{"formula": "gas-phase cleavage of the parent ion CHF2CN⁺ into the fragment ion CF2CN⁺ and atomic H", "case": "parent molecule: difluoroacetonitrile", "xc": "ωB97M-V//ωB97X-D3(BJ)", "remark": "not checked against measurements", "energy of dissociation at 0 K [eV]": 0.51}
{"formula": "gas-phase reaction C2F5COF⁺ → CF2CF2CFO⁺ (rearranged) + F", "case": "parent molecule: pentafluoropropionyl fluoride", "xc": "ωB97M-V//ωB97X-D3(BJ)", "remark": "not checked against measurements", "energy of dissociation at 0 K [eV]": 2.05}
{"formula": "dissociation of AuI⁻ into Au and I⁻ in the gas phase", "xc": "ωB97M-V//ωB97X-D3(BJ)", "remark": "not checked against measurements", "energy of dissociation at 0 K [eV]": 1.32}
{"formula": "gas-phase dissociation Re(O)Me⁻ → ReO⁻ + CH3", "xc": "ωB97M-V//ωB97X-D3(BJ)", "remark": "not checked against measurements; a ground state's spin is unsure", "energy of dissociation at 0 K [eV]": 2.80}
{"formula": "the gas-phase dissociation SnOBr2⁺ → SnOBr⁺ (rearranged) + Br", "xc": "ωB97M-V//ωB97X-D3(BJ)", "remark": "not checked against measurements", "energy of dissociation at 0 K [eV]": 0.99}
{"formula": "gas-phase dissociation Ir(allyl)(CO)3⁺ → Ir(allyl)(CO)2⁺ + CO", "xc": "ωB97M-V//ωB97X-D3(BJ)", "remark": "not checked against measurements; far from the other functionals", "energy of dissociation at 0 K [eV]": 1.12}
{"formula": "gas-phase dissociation BBr3(NCMe)⁺ → BBr3⁺ + MeCN", "case": "NCMe: acetonitrile", "xc": "ωB97M-V//ωB97X-D3(BJ)", "remark": "not checked against measurements", "energy of dissociation at 0 K [eV]": 2.03}
{"formula": "gas-phase dissociation IrCp2⁺ → IrCp + Cp⁺", "xc": "ωB97M-V//ωB97X-D3(BJ)", "remark": "not checked against measurements", "energy of dissociation at 0 K [eV]": 8.84}
{"formula": "gas-phase cleavage of the parent ion WOF4(AsH3)⁺ into the fragment ion WOF3(AsH3)⁺ and atomic F", "xc": "ωB97M-V//ωB97X-D3(BJ)", "remark": "not checked against measurements", "energy of dissociation at 0 K [eV]": 2.98}
{"formula": "gas-phase dissociation MoH3⁺ (rearranged) → MoH2⁺ (rearranged) + H", "xc": "ωB97M-V//ωB97X-D3(BJ)", "remark": "not checked against measurements", "energy of dissociation at 0 K [eV]": 1.95}
{"formula": "gas-phase dissociation Zr(MeCp)2⁻ → Zr(MeCp)⁻ + MeCp", "xc": "ωB97M-V//ωB97X-D3(BJ)", "remark": "not checked against measurements; spin-contaminated", "energy of dissociation at 0 K [eV]": 4.48}
{"formula": "gas-phase dissociation WCl5(OiPr)⁺ → WCl4(OiPr) + Cl⁺", "xc": "ωB97M-V//ωB97X-D3(BJ)", "remark": "not checked against measurements; the ion is at best metastable", "energy of dissociation at 0 K [eV]": 5.48}
{"formula": "gas-phase dissociation MoOCl(NEt2)⁺ → MoO(NEt2) + Cl⁺", "xc": "ωB97M-V//ωB97X-D3(BJ)", "remark": "not checked against measurements", "energy of dissociation at 0 K [eV]": 10.12}
{"formula": "gas-phase dissociation GeCl2(NCMe)⁺ → GeCl2⁺ + MeCN", "case": "NCMe: acetonitrile", "xc": "ωB97M-V//ωB97X-D3(BJ)", "remark": "not checked against measurements", "energy of dissociation at 0 K [eV]": 2.18}
{"formula": "Os(OH)3⁺ → Os(OH)2⁺ + OH (gas phase)", "xc": "ωB97M-V//ωB97X-D3(BJ)", "remark": "not checked against measurements; includes a large, rough spin-orbit shift; a ground state's spin is unsure", "energy of dissociation at 0 K [eV]": 3.62}
{"formula": "gas-phase cleavage of the parent ion IrO2F⁺ into the fragment ion IrO2⁺ and atomic F", "xc": "ωB97M-V//ωB97X-D3(BJ)", "remark": "not checked against measurements", "energy of dissociation at 0 K [eV]": 3.68}